{"formula": "RbTlFe2Cl8", "sg": "#12", "xc": "r2SCAN+U+rVV10", "distance to the next valence band of its spin [eV]": 0.00}
{"formula": "Cs2PbZr3O8", "sg": "#160", "xc": "r²SCAN", "mean Bader basin volume (Cs) [Å³]": 35.9, "mean Bader basin volume (Pb) [Å³]": 32.4, "mean Bader basin volume (Zr) [Å³]": 10.5, "mean Bader basin volume (O) [Å³]": 16.4}
{"formula": "KBa2AcS4", "sg": "#10", "xc": "r2SCAN+rVV10", "electrons per atom (filled shells, K 3p)": 6.0, "band centre from the valence band top (filled shells, K 3p) [eV]": -12.24, "electrons per atom (filled shells, Ba 5p)": 6.0, "band centre from the valence band top (filled shells, Ba 5p) [eV]": -11.88, "electrons per atom (filled shells, Ac 6d)": 1.8, "electrons per atom (filled shells, Ac 5f)": 0.5}
{"formula": "SnVS2", "sg": "#166", "xc": "r²SCAN", "electrons per atom (filled shells, Sn 5s)": 1.7, "band centre from the Fermi level (filled shells, Sn 5s) [eV]": -6.52, "electrons per atom (filled shells, Sn 5p)": 2.1, "electrons per atom (filled shells, V 3d)": 3.7, "band centre from the Fermi level (filled shells, V 3d) [eV]": -2.29, "electrons per atom (filled shells, S 3p)": 4.6}
{"formula": "Ag4GeTe3", "sg": "#9", "xc": "HSE", "calculated band gap [eV]": 0.58}
{"formula": "ScHf3Ni2", "sg": "Pmc21", "xc": "r²SCAN", "permittivity at 633 nm (ε1)": 1.2, "permittivity at 633 nm (ε2)": 19}
{"formula": "FeNi12Sb3", "sg": "#123", "xc": "r²SCAN", "states at Fermi level with spin-orbit coupling [per eV per atom]": 0.88}
{"formula": "BaAu", "sg": "#63", "xc": "r²SCAN", "interband ε2 (3 eV)": 5.8, "interband ε2 (5 eV)": 4.8}
{"formula": "LaYIr2Ga4", "sg": "#38", "xc": "r²SCAN", "permittivity at 633 nm (ε1)": 1.8, "permittivity at 633 nm (ε2)": 20}
{"formula": "NbPd3Zn2", "sg": "#123", "xc": "r²SCAN", "nearest neighbours (Pd–Zn) [Å]": 2.63, "nearest neighbours (Nb–Pd) [Å]": 2.84}
{"formula": "Ca2Pt4CuGa3", "sg": "#115", "xc": "r²SCAN", "states at the Fermi level [per eV per atom]": 0.35}
{"formula": "caesium hexachloroplumbate(IV) (Cs2PbCl6)", "sg": "#225", "xc": "r2SCAN+rVV10", "shear modulus [GPa]": 8.4, "Young's modulus [GPa]": 21.4, "Poisson ratio": 0.27, "density [g/cm³]": 4.09, "hydrostatic bulk modulus [GPa]": 15.5, "universal anisotropy index": 0.60}
{"formula": "YScAg2", "sg": "#123", "xc": "r²SCAN", "volume [Å³/atom]": 21.8}
{"formula": "Li2Ni3TeO8", "sg": "#12", "xc": "r2SCAN+U", "electron mass (along a) [m_e]": 1.9, "electron mass (along b) [m_e]": 2.3, "electron mass (normal to the ab plane) [m_e]": 15}
{"formula": "CaScPt2Zn", "sg": "#119", "xc": "r²SCAN", "reflectance (450 nm) [%]": 41, "reflectance (550 nm) [%]": 40, "reflectance (633 nm) [%]": 41, "reflectance (650 nm) [%]": 44}
{"formula": "LaPd5Sb2", "sg": "#71", "xc": "r²SCAN", "absorption of a small sphere in water (400 to 700 nm) [μm²/μm³]": 22, "absorption of a small sphere in water (700 to 1350 nm) [μm²/μm³]": 6.5}
{"formula": "Sn2SiS4", "sg": "Cm", "xc": "r2SCAN+rVV10", "hole mass (along b) [m_e]": 0.37, "hole mass (at 8° from a) [m_e]": 0.51, "hole mass (at 8° from the normal to the ab plane) [m_e]": 1.6}
{"formula": "Na3GaRh2O6", "sg": "#12", "xc": "r²SCAN", "field gradient Vzz (Ga) [×10²¹ V/m²]": 3.56, "field gradient's asymmetry (Ga)": 0.01, "quadrupole coupling size (Ga) [MHz]": 14.7, "highest NQR line (Ga) [MHz]": 7.36, "field gradient Vzz (Rh) [×10²¹ V/m²]": -1.14, "field gradient's asymmetry (Rh)": 0.01}
{"formula": "KBi2CuS4", "sg": "Cmc21", "xc": "r²SCAN", "mean Bader basin volume (K) [Å³]": 21.4, "mean Bader basin volume (Bi) [Å³]": 22.3, "mean Bader basin volume (Cu) [Å³]": 14.4, "mean Bader basin volume (S) [Å³]": 29.7}
{"formula": "Cs2NiP2S6", "sg": "#14", "xc": "r2SCAN+rVV10", "Neel temperature [K]": 4.7, "mean field temperature [K]": 7.0, "Curie Weiss temperature [K]": -9.2, "magnon bandwidth [meV]": 2.1, "fastest magnon speed [km/s]": 1.9, "slowest magnon speed [km/s]": 0.82}
{"formula": "LaPdAuSn2", "sg": "P21/m", "xc": "r²SCAN", "interband ε2 (3 eV)": 12, "interband ε2 (5 eV)": 7.5}
{"formula": "ZnMn3Nb2O9", "sg": "P3c1", "xc": "r2SCAN+U shifted to the HSE06 gap", "refractive index at long wavelengths": 2.17, "electronic permittivity": 4.69, "refractive index at 589 nm": 2.24, "birefringence at long wavelengths": 0.108, "birefringence at 589 nm": 0.123, "Abbe number": 20}
{"formula": "Ni2IrS4", "sg": "#74", "xc": "r²SCAN", "resistivity times mean free path along worst axis [×10⁻¹⁶ Ω m²]": 30.7, "spin polarisation of current [%]": -60}
{"formula": "CrAl3", "sg": "C2/m", "xc": "r²SCAN", "net moment [μB/atom]": 0.00}
{"formula": "ScZr2Sn", "sg": "P4/mmm", "xc": "r²SCAN", "net moment [μB/atom]": 0.00}
{"formula": "Cu5(NH3)4(CN)6", "sg": "#14", "xc": "r2SCAN+rVV10", "electrons per atom (filled shells, H 1s)": 0.5, "band centre from the valence band top (filled shells, H 1s) [eV]": -8.06}
{"formula": "LaMgGaGe2", "sg": "P3m1", "xc": "r²SCAN", "volume [Å³/atom]": 23.6}
{"formula": "niobium oxide trifluoride (NbOF3)", "sg": "#39", "xc": "r2SCAN + SOC", "r2SCAN gap with the coupling [eV]": 3.37}
{"formula": "Y8As4P3S", "sg": "R-3m", "xc": "r²SCAN", "elastic constant (C11) [GPa]": 165, "elastic constant (C12) [GPa]": 41.9, "elastic constant (C13) [GPa]": 54.4, "elastic constant (C33) [GPa]": 153, "elastic constant (C44) [GPa]": 74.6, "elastic constant (C14) [GPa]": -17.3}
{"formula": "Sr3NiRh2O9", "sg": "P-3m1", "xc": "r2SCAN+U", "elastic constant (C11) [GPa]": 260, "elastic constant (C12) [GPa]": 112, "elastic constant (C13) [GPa]": 109, "elastic constant (C33) [GPa]": 266, "elastic constant (C44) [GPa]": 74.0, "elastic constant (C14) [GPa]": 3.2}
{"formula": "C16H11BrO2", "sg": "#2", "xc": "r2SCAN+rVV10", "volume [Å³/atom]": 10.1}
{"formula": "Cd2(BO3)F", "sg": "#62", "xc": "HSE", "calculated least direct gap [eV]": 3.50, "calculated band gap with spin-orbit coupling [eV]": 3.50}